| formula | symmetry | system | theory | result |
|---|---|---|---|---|
| β-TlB₃O₅ | - | N_{O} center | r2SCAN, against HSE06's band edges | defect's donor level, below the conduction-band bottom 4.74 eV; dopant acceptor level above the valence-band top 2.37 eV; defect's deepest level, from the nearer band edge 2.37 eV |
| GeSi₁₄C₁₅ | Cm, No. 8 | B_{C} center | r2SCAN+rVV10, against HSE06's band edges | defect's donor level, below the conduction-band bottom 2.27 eV; defect's acceptor level, above the valence-band top 1.08 eV; defect's deepest level, from the nearer band edge 1.08 eV; peak energy of the acceptor's emission 1.40 eV; defect's classical barrier to capture 1.49 eV |
| YBi3O6 | R-3 | interstitial Na | r2SCAN, against HSE06's band edges | defect's donor level, below the conduction-band bottom 0.99 eV; defect's deepest level, from the nearer band edge 0.99 eV; defect's acceptor level, above the valence-band top 2.52 eV |
| BaLuAgSe₃ | Cmcm, No. 63 | Hᵢ center | r2SCAN, against HSE06's band edges | defect's donor level, below the conduction-band bottom 0.94 eV; defect's acceptor level, above the valence-band top 1.16 eV; defect's deepest level, from the nearer band edge 0.94 eV |
| AlSI | Pca21 | P on S's site | r2SCAN+rVV10, against HSE06's band edges | defect's donor level, below the conduction-band bottom 3.49 eV; dopant acceptor level above the valence-band top 1.22 eV; defect's deepest level, from the nearer band edge 1.22 eV |
| Ge₃TeSe₂ | Pnma, No. 62 | Hᵢ center | r2SCAN+rVV10, against HSE06's band edges | defect's donor level, below the conduction-band bottom 0.39 eV; defect's acceptor level, above the valence-band top 0.36 eV; defect's deepest level, from the nearer band edge 0.36 eV; formation energy of interstitial H⁺ at the valence-band top 1.08 eV |
| Cu₂BeGeS₄ | I4̄2m, No. 121 | Hᵢ center | r2SCAN+rVV10, against HSE06's band edges | defect's donor level, below the conduction-band bottom 0.57 eV; defect's acceptor level, above the valence-band top 0.98 eV; defect's deepest level, from the nearer band edge 0.57 eV; formation energy of interstitial H⁺ at the valence-band top 1.19 eV |
| WTeSe | Pnma, No. 62 | Hᵢ center | r2SCAN+rVV10, against HSE06's band edges | defect's donor level, below the conduction-band bottom 0.26 eV; defect's acceptor level, above the valence-band top 1.38 eV; defect's deepest level, from the nearer band edge 0.26 eV; formation energy of interstitial H⁺ at the valence-band top 0.59 eV |